RPBE//rev-vdW-DF2 gives the bond-breaking step N2O* → NO* + nitrogen adatom on iridium (111) with a preadsorbed PF3 density of 2.9 nm⁻² (surface cell area 1.03 nm²) (remark: the barrier may be too high, as the path starts above the reactants' lowest state; the saddle has no imaginary mode on a rigid slab; an earlier saddle may be higher; the reactant is unbound in this method, so this means little) an activation barrier from the adsorbed reactant of 0.53 eV.
HSE06 ΔSCF on r²SCAN+rVV10 geometries gives a C atom (in C5H14OSbSeSi; bonded to 3 H and C) of the adsorbed product of the step O-Sb(OEt)2* + Se(SiMe3)2 → O-Sb(OEt)(Se(SiMe3))* + SiMe3(OEt) (earlier: Sb(OEt)3 binds at O-H and loses OEt as EtOH) on low-cristobalite SiO2 (101) facet terminated by single silanols at 4.9/nm² (coverage 0.61 × 10¹⁴ cm⁻²) (remark: not checked against measurements; the product may have lower forms; less sure, as electrons probably drifted into a level that the hole pulls down) a core-level C 1s binding-energy shift (relative to C bonded to 3 H and C in gaseous Sb(OEt)3) of -0.17 eV.
RPBE//r²SCAN+rVV10 gives the reaction O(surface) + F2(g) → 2 F(surface) + 1/2 O2(g) on fluorinated monoclinic HfO2(001) surface bearing 7.6 bridging F/nm², after 1.9 O/nm² were each substituted by 2 F (1.05 nm² surface cell) (remark: not checked against measurements; a rebuilt layer, which a real surface needn't reach; the starting surface has a lower form) a mean reaction energy (from zero up to this coverage) of -4.37 eV.
HSE06 hybrid DFT predicts that the complex formed by a Cl-for-O substitution and an Al-for-Zr substitution (Cl_O–Al_Zr) in monoclinic zirconium dioxide (space group P2_1/c) (charge -1, spin 1/2, on the O site with 3 Zr at a mean 2.09 Å, about C1 symmetry, nucleus: Zr with 7 O at 2.03 to 2.33 Å, 3.96 Å from the atom with the most spin) (remark: hardly checked against measurements for such a metal; the orbital term is left out, and may be large; the isotropic part lacks core polarization) has an axial ⁹¹Zr hyperfine coupling b (A∥ = a + 2b) of 0.78 MHz.
LAK with a full core hole on r²SCAN geometries gives an O atom (of a hydroxyl; neighbours Ga at 1.87 Å (which has 4 O), Ga at 1.90 Å (4 O); H at 1.000 Å; 1.0 Å from the defect) at interstitial H (charge +1; as a hydroxyl; nearest metals Ga at 2.5 Å, Ga at 2.5 Å, Zn at 2.6 Å, In at 2.9 Å and In at 3.2 Å) in amorphous InGaZnO4 of low density (4.75 g/cm³) (remark: such values missed their lab check; a learned potential made the glass; the structure isn't a minimum in HSE06) a shift of the onset of the O K-edge absorption (relative to the same atom without the defect) of 2.02 eV and a shift of the centroid of the O K-edge absorption (relative to the same atom without the defect) of 1.34 eV.
PW6B95-D3(BJ)//ωB97X-D3(BJ) predicts that the protolytic cleavage of a ligand from Ga(CH3)3 by HN(CH3)2 yielding Ga(N(CH3)2)(CH3)2 and CH4 in the gas phase (remark: the same calculation in ωB97M-V missed its lab check on activation energies) has an activation enthalpy at 298 K (from separated reactants, singlet path) of 56.6 kJ/mol.
G0W0@ωB97X-D3(BJ)//ωB97X-D3(BJ) predicts that gaseous Ti(NMe2)(OH)3 (name: (dimethylamido)trihydroxotitanium) (remark: not checked against measurements) has a binding energy of occupied level 13 (counted from the highest, with levels of like energy grouped) of 16.2 eV, a binding energy of occupied level 14 (counted from the highest, with levels of like energy grouped) of 16.5 eV, a binding energy of occupied level 15 (counted from the highest, with levels of like energy grouped) of 20.0 eV, a binding energy of occupied level 16 (counted from the highest, with levels of like energy grouped) of 22.9 eV, a binding energy of occupied level 17 (counted from the highest, with levels of like energy grouped) of 27.3 eV and a binding energy of occupied level 18 (counted from the highest, with levels of like energy grouped) of 29.9 eV.
HSE06 hybrid DFT predicts that the complex formed by a Zn-for-Al substitution and a Zn-for-Al substitution (Zn_Al–Zn_Al) in wurtzite aluminum nitride (charge -1, spin 1/2, about Cs symmetry, nucleus: Al with 4 N at 1.86 to 1.90 Å, 1.86 Å from the atom with the most spin, mean of 2 alike) (remark: the isotropic part lacks core polarization) has a principal ²⁷Al hyperfine value (smallest in size) of -21.6 MHz, a principal ²⁷Al hyperfine value (middle in size) of -23.2 MHz and a principal ²⁷Al hyperfine value (largest in size) of -23.2 MHz.
LAK ΔSCF on r²SCAN geometries predicts that an O atom (neighbours Zn at 1.92 Å (which has 4 O), Zn at 2.01 Å (4 O), Zn at 2.07 Å (4 O), Zn at 2.12 Å (5 O)) in amorphous indium-zinc oxide (1:5 In:Zn) (melt-quench model no. 6, without defects) (remark: not checked against measurements; a learned potential made the glass) has a core-level O 1s binding-energy shift (relative to its element's mean in the defect-free film) of -0.07 eV.
r²SCAN molecular dynamics gives the recoil ejection of Cl from the surface of initially bare Si(100), with buckled dimers (p(2×2)), then modified (added Cl: 8.5 per nm²) (kick along the outward normal to the Cl atom, which has 1 Cl-Si bond to the surface and is outermost, 1.18 nm² cell at 0 K, one trajectory after a recoil of 4.509 eV) (remark: may be off, as the trajectory didn't conserve energy well) a gain in potential energy (at 306.46 fs) of 3.13 eV.
G0W0@ωB97X-D3(BJ)//ωB97X-D3(BJ) predicts that gaseous Ru(EtCp)Me (name: (ethylcyclopentadienyl)(methyl)ruthenium) (remark: not checked against measurements) has a binding energy of occupied level 19 (counted from the highest, with levels of like energy grouped) of 24.6 eV and a binding energy of occupied level 20 (counted from the highest, with levels of like energy grouped) of 27.0 eV.
rev-vdW-DF2//r²SCAN+rVV10 predicts that BCl3 on fluorinated α-Al2O3(1-102) with 8.2 nm⁻² terminal F and 8.2 nm⁻² bridging F (non-dissociative adsorption, θ = 0.82 nm⁻²) (remark: not checked against measurements; the surface is metastable, as it has a lower form; a bond of the surface opens) has an adsorption energy (negative if bound) of -0.55 eV.
rev-vdW-DF2 gives Ru(Me-amd)(CO)2 adsorbed on Ru(10-15) precovered with 23.6 B per nm² (1.69 nm² cell, Me-amd: N,N'-dimethylacetamidinate) (remark: this method missed its lab check on clean surfaces; the search may have missed a lower arrangement of the layer; it binds differently on the clean surface) a change in adsorption energy from the clean surface (positive if weaker) of 0.15 eV.
PBEsol on r²SCAN geometries predicts that vacancy-mediated migration of vanadium in ScAl (space group Pm-3m) (occupying the Sc lattice site, associated with a missing Sc atom) (remark: not checked against measurements) has a solute-vacancy binding energy (positive if they attract) of 0.18 eV.
a mean-field microkinetic model on optB88-vdW//rev-vdW-DF2 (worse than guessing on published processes) predicts that thermal ALD of ZrAl3 on Al-terminated D023-ZrAl3(110) from Zr(N(CH3)2)4, then Al(N(CH3)2)3, then H2 (doses: 10 Pa for 2 s then 100 Pa for 10 s then 100 Pa for 10 s, with 5 s purges) (remark: this model missed its lab check; growth from the precursor alone may be false; the model has no sink for the precursor's carbon, so any that stays limits growth; saturation is unsure, as dense layers rebuild the surface; no growth of ZrAl3, with solid AlN favoured; that may be false, as this functional puts deposition too far uphill) has a net Al growth per cycle (100 °C) of 0.00 atoms/nm², a net Zr growth per cycle (100 °C) of 0.00 atoms/nm², a net Al growth per cycle (200 °C) of 0.22 atoms/nm² and a net Zr growth per cycle (200 °C) of 0.075 atoms/nm².
harmonic transition-state theory on r²SCAN+rVV10//rev-vdW-DF2 gives the step in which adsorbed cyclo[CH(SiH3)CHCHCHCH] gives up H to the mixed Ni/Si-terminated NiSi(010) surface (axes b < a < c), leaving cyclo[CH(SiH2)CHCHCHCH]* (remark: the same calculation in rev-vdW-DF2 missed its lab check on barriers) a log10 of the forward rate constant in s⁻¹ (200 °C) of 12.2, a log10 of the forward rate constant in s⁻¹ (300 °C) of 12.3, a log10 of the forward rate constant in s⁻¹ (400 °C) of 12.5, a log10 of the backward rate constant in s⁻¹ (300 °C, per site at unit coverages) of 7.9 and a log10 of the reaction probability per collision from the gas (300 °C) of 0.0.
ωB97M-V/SMD//B3LYP-D4 predicts that the second transition state in the aqueous cleavage of the Si-O bond of Si(C6H5)(OH)2-OSiH3 (a cluster model of a low-k film or a silane's monolayer) by water (helped by H3PO4) (3 further explicit waters, etchant at 1 mol/L, associative path; at this point: 2 H transfers) has a Si-O Wiberg bond order (bond to the leaving group) of 0.48, an intrinsic atomic orbital charge on the central Si of 1.75 e and an intrinsic atomic orbital charge on the leaving O of -0.99 e.
r2SCAN meta-GGA gives an In atom (bonded to 7 O; 2.98 Å from the defect) at an O vacancy holding one H (charge -1; as H on metal; the missing O was bonded to 3 In and 1 Zn; nearest metals In at 1.8 Å, In at 2.1 Å, Zn at 2.2 Å, In at 2.3 Å and Ga at 3.2 Å) in amorphous phase of In-Ga-Zn-O with 2:1:1 cation stoichiometry (remark: such values missed their lab check, which had only other elements; a learned potential made the glass; it may ionize in a larger cell; metals trap two of the electrons, and in HSE06 such forms are almost never as stable as charge +1; the sign means little, as η is near 1) a quadrupole coupling C_Q of ¹¹⁵In of -239 MHz and a field-gradient asymmetry η of 0.95.
r2SCAN meta-GGA gives a Sb-for-Y substitution (Sb_Y) in cubic yttria (6-coordinate Y site, mean Y–O bond length 2.28 Å, spin-only moments 1 μB (charge +1) and 0 μB (charge 0)) (remark: one charge is never the lowest (negative U)) a mass-weighted displacement ΔQ between the charge states (+1/0) of 2.80 amu^½ Å and a largest displacement of an atom between the charge states (+1/0) of 0.33 Å.
r2SCAN meta-GGA predicts that rhodium metal (space group Fm-3m) (compressed along the [110] axis, cell otherwise free to relax) has a volume change (at 0.8% compressive strain) of -0.4 %, a volume change (at 2% compressive strain) of -1.0 %, a volume change (at 4% compressive strain) of -2.1 %, a volume change (at 6% compressive strain) of -3.1 %, a volume change (at 8% compressive strain) of -4.0 % and a volume change (at 10% compressive strain) of -4.8 %.
RPBE//r²SCAN+rVV10 predicts that the etch step (*Ge)2(*SiH)Ge• + NF3(g) → (*Ge)2(*SiH)GeF + NF2(g) (the dangling bond taking F from NF3) on Si0.5Ge0.5(100)-(2×1), with one H on each dimer atom (1.22 nm² cell) (remark: not checked against measurements; one random arrangement of the alloy) has an adsorption energy before reaction (negative if bound) of 0.11 eV, a reaction energy (from the separated reactants to the separated products) of -2.10 eV, a reaction energy (from the separated reactants to the adsorbed products, before desorption) of -1.95 eV and a desorption energy of the gaseous product of -0.16 eV.
r²SCAN-D4//ωB97X-D3(BJ) gives the gas-phase ligand exchange HfCl4 + SiF4 → HfCl3F + SiClF3 (remark: not checked against measurements) a reaction enthalpy at 298 K of 30.9 kJ/mol.
DD-r²SCAN gives the complex formed by a Fe-for-Ga substitution and a C-for-O substitution (Fe_Ga–C_O) in β-gallium(III) oxide (most favourable atomic arrangement for each defect charge) (remark: not checked against measurements) a relaxation volume (charge -1, Fermi level at the valence band top) of 7.2 Å³ and a relaxation volume (charge -1, Fermi level at the conduction band bottom) of 0.0 Å³.
r²SCAN on HSE06 geometries gives the complex formed by a Ca-for-Ga substitution and an Al-for-Ga substitution (Ca_Ga–Al_Ga) in wurtzite gallium(III) nitride (space group P6_3mc) (charge +1, spin 1, about C1 symmetry, nucleus: Al with 4 N at 1.85 to 1.91 Å, part of the defect, 4.0 Å from the atom with the most spin) (remark: the isotropic part lacks core polarization) an isotropic ²⁷Al hyperfine coupling a of -2.23 MHz and an axial ²⁷Al hyperfine coupling b (A∥ = a + 2b) of 0.19 MHz.